Computed values

## Ni2 Pt1 Ru1 Si2 (P4mm)
r2SCAN results
heat of formation: -0.56 eV/atom

## Ni3 Pt1 Si2 (P4mm)
PBEsol results
heat of formation: -0.63 eV/atom